Calculated properties

r2SCAN+rVV10 predicts that K2BaHgCl6 (R3) has a minimum Hg–Cl interatomic distance of 2.65 Å, a minimum Ba–Cl interatomic distance of 2.98 Å and a minimum K–Cl interatomic distance of 3.04 Å.
r2SCAN meta-GGA gives hexagonal Al₃U₂C₄ (P6₃/mmc, #194) a minimum Al–C interatomic distance of 1.97 Å and a minimum U–C interatomic distance of 2.48 Å.
r2SCAN meta-GGA predicts that orthorhombic CoCuSiS₄ (Imma, #74) has a minimum Cu–S interatomic distance of 2.23 Å, a minimum Co–S interatomic distance of 2.27 Å and a minimum Si–S interatomic distance of 2.28 Å.
r2SCAN meta-GGA gives trigonal GaMn₈Ta₃ (P3m1, #156) a Mn–Mn nearest-neighbor distance of 2.37 Å, a minimum Ta–Mn interatomic distance of 2.80 Å and a minimum Mn–Ga interatomic distance of 2.81 Å.
r2SCAN meta-GGA predicts that tetragonal ZnNi₁₄Cr (P4/mmm, #123) has a Ni–Ni nearest-neighbor distance of 2.45 Å, a minimum Cr–Ni interatomic distance of 2.48 Å and a minimum Ni–Zn interatomic distance of 2.48 Å.
r2SCAN meta-GGA predicts that CuPuSnS3 (P21/m) has a minimum Cu–S interatomic distance of 2.33 Å, a minimum Sn–S interatomic distance of 2.67 Å and a minimum Pu–S interatomic distance of 2.79 Å.
r2SCAN+rVV10 gives triclinic C₂₆H₂₈CoF₂N₄O₁₀ (P1̄, #2) a minimum H–O interatomic distance of 0.98 Å, a minimum N–H interatomic distance of 1.01 Å, a minimum H–C interatomic distance of 1.08 Å, a minimum C–O interatomic distance of 1.24 Å, a minimum N–C interatomic distance of 1.34 Å and a minimum C–F interatomic distance of 1.35 Å.
r2SCAN meta-GGA predicts that monoclinic Ni₃YSi₂ (C2/m, #12) has a minimum Ni–Si interatomic distance of 2.22 Å and a minimum Y–Si interatomic distance of 2.90 Å.